DFT (PBEsol) predicts that the band of the O-H stretch of hydrogen-bonded OH bonded to two Hf (one mode per cell) at the reacting site after the step O-H* + RuCp2 → O-Ru(C5H5)* + CpH on OH-covered monoclinic HfO2(-111) (2.3 terminal OH nm⁻², 2.3 bridging OH nm⁻²) (1.3 nm² cell) (remark: not checked against measurements; the product may have lower forms) has an IR band intensity per simulation cell (electric field along the surface normal) of 28 km/mol.
r²SCAN+rVV10//rev-vdW-DF2 gives BH3 adsorbed on Ru(0001) precovered with 3.1 Me-amd per nm² (1.59 nm² cell, Me-amd: N,N'-dimethylacetamidinate) (remark: the same calculation in rev-vdW-DF2 missed its lab check on clean surfaces; the clean surface's cell may differ in width) an adsorption energy penalty vs. the clean surface (positive = weaker binding) of 0.44 eV.
TASK on r²SCAN geometries predicts that cubic SrTiO3 (Pm-3m) with Cl/(Cl+O) = 4.17% (2.1×10²¹ cm⁻³) (periodic array of neutral dopants, at the undoped r2SCAN lattice, no spin-orbit coupling) (remark: not checked against measurements; forms that distort the whole host were lower) has an EF − EC (undoped host with the same number of electrons in jellium) of 0.210 eV.
HISS predicts that N on O's site in HfSiO4 (space group I41/amd) (net spin 0 μB at charge +5 and 1 μB at charge +4, in a metastable form at charge +4) (remark: it has rearranged away from the named sites; the same atoms are lower as another defect; an unsure charge correction; one vibration describes it poorly; such values missed their lab check) has a HR factor, q = +5, starting at the q = +4 geometry of 58, an effective vibrational quantum ħΩ at charge +5 along the generalized coordinate Q between charge states +5 and +4 of 65 meV, a HR factor, q = +4, starting at the q = +5 geometry of 8.9, an effective vibrational quantum ħΩ at charge +4 along the generalized coordinate Q between charge states +5 and +4 of 59 meV and an emission linewidth at 0 K for electron capture by the +5 charge state of 0.42 eV.
HSE06 ΔSCF on r²SCAN+rVV10 geometries gives a surface Si atom (bonded to 3 O, and to O of the adsorbate; 0.5 Å below the adsorbate-free surface's top heavy atom) beside reacted acetylacetone (enol) (turned into C5H9O2 (with H from the slab, on Si)) on low (α) cristobalite SiO2(101) with 4.9 Si-H per nm² (coverage 0.61 per nm²) (remark: its lab check passed, but had no case like this; other products may be lower) an EB(Si 2p3/2) (adsorbate-free surface E_vac = 0, calibrated to one experimental line) of 108.17 eV and a ΔBE(Si 2p3/2) vs. the substrate peak of -0.18 eV.
DFT (r2SCAN) gives hafnium at the coincidence interface joining Ru(0001) to β-Si3N4(0001) (one solute atom per 1.58 nm², matched at 25:3 surface cells, rotated by 30°, Si3N4 strained by 2.6% and 2.6%) (remark: not checked against measurements; an idealized interface, with no sites tried inside the Si3N4; the fracture surfaces are metastable; includes a transfer of charge that parted faces wouldn't have) a free-surface segregation energy of a substitutional solute in bulk ruthenium, segregated to the Si3N4 fracture surface (negative if bound) of -1.53 eV.
rev-vdW-DF2 gives CF3C(O)CC(CF3)O/Rh(100) (remark: this method missed its lab check) a ΔE_form (ref. H2O(g), CH4(g), HF(g), H2(g)) of 8.13 eV.
r²SCAN on HSE06 geometries predicts that a technetium substitutional on titanium (Tc_Ti) in tetragonal strontium titanate (charge +1, spin 1, about C1 symmetry, nucleus: O with 2 Ti at 1.87 to 2.04 Å and 2 Sr at 2.73 Å, 4.37 Å from the atom with the most spin, mean of 2 alike) (remark: some of the distortion may be the host's own) has a ¹⁷O nuclear quadrupole coupling e²Qq/h of -0.76 MHz and an integrated spin magnetization in the atom's Voronoi volume of 0.007 electrons.